DFT results

Within rev-vdW-DF2//r2SCAN+rVV10, the reaction O-H* + Ru(EtCp)2 → O-Ru(EtCp)* + EtCpH (first ligand exchange) on hydroxylated monoclinic-phase HfO2 (-111), OH site density 2.3 per nm² terminal plus 2.3 per nm² bridging (1.31 nm² surface cell) (remark: not checked against measurements; the reference surface relaxed to a lower form) is found to have an adsorption energy prior to reaction, negative for binding of -0.85 eV, a reaction energy ΔE, separated reactants → separated products of 1.86 eV, an E(separated products, best site found) − E(separated reactants) of 0.77 eV, an energy of the adsorbed products relative to the separated reactants, before desorption of 0.69 eV and a desorption energy of the volatile product of 1.18 eV.

the nitrogen-on-oxygen substitutional defect in InGaZnO4 (amorphous) (substitution at O sites coordinated to 3 In and 1 Zn, mean of 4 sites) was studied in DFT-HSE06 (remark: a learned potential made the glass; not checked against measurements, and a related check on crystals missed), where its incorporation energy of ½N2 into the O vacancy (initial charge 0, final charge -1, Fermi energy at the CBM, negative if exothermic) equals 0.45 eV and its incorporation energy of ½N2 into the O vacancy (initial charge +2, final charge -1, Fermi energy at the CBM, negative if exothermic) equals -0.50 eV.

The band of the antisymmetric Si-H stretch of SiH3 bonded to Si (one mode per cell) at the reacting site after the step Si2H6(g) → Si2H5* + H* (at two bonded surface atoms (bare Ge and bare Ge)) on Ge(110) slab with H atoms on the remaining surface sites (cell area 1.4 nm²) was studied in DFT-PBEsol (remark: the product may have lower forms), where its ω_harm equals 2157 1/cm.

gaseous Al(NH3)⁺ (singlet, cation of: amminealuminium) was studied in ωB97X-D3(BJ), where its aluminum–nitrogen distance equals 2.164 Å.

Within B2GP-PLYP-D3(BJ)//ωB97X-D3(BJ), the gas-phase DI channel e⁻ + CF3 → 2e⁻ + CF2⁺ + F (remark: not checked against measurements) is found to have a 0 K thermochemical threshold energy of 14.91 eV.

A Be dopant on a B site (Be_{B}) in cubic BN (most stable configuration of each charge state) was studied in DFT-HSE06 (remark: not checked against measurements), where its defect relaxation volume in charge state -1 at EF = E_VBM equals 2.7 Å^3, its V_rel (q = -1, EF = CBM) equals 2.2 Å^3, its dΔE_f/dε for (001) in-plane biaxial strain (positive in tension), q = -1, εF = 0 at the VBM equals -106 meV/% and its formation energy strain slope, uniaxial tension ∥ [110], q = -1, EF − E_VBM = 0 equals -53 meV/%.

Within HSE06 ΔSCF on r2SCAN geometries, a Ga atom (neighbours O at 1.82, 1.85, 1.87 and 1.88 Å; nearest metal In at 3.04 Å) in non-crystalline In–Ga–Zn oxide with [In]:[Ga]:[Zn] = 3:2:1 (quenched structure 1, no defects) (remark: not checked against measurements; a learned potential made the glass) is found to have an EB(Ga 2p) − ⟨EB(Ga 2p, defect-free film)⟩ of -0.01 eV.

the elementary step SiH2SiH2_ad → 2 SiH2_ad on Si-terminated Mo5Si3(110) was studied in r2SCAN+rVV10//rev-vdW-DF2 (remark: not checked against measurements), where its reaction energy E_rxn, non-interacting separate adsorbates equals -0.02 eV.